{"formula": "BiPb4Hf4Sr4As", "sg": "P1, triclinic", "xc": "PET-OMAD-S (machine-learned potential)", "S-wave velocity of the polycrystalline material [km/s]": 1.542, "Debye temperature ΘD from the average sound velocity [K]": 168.6}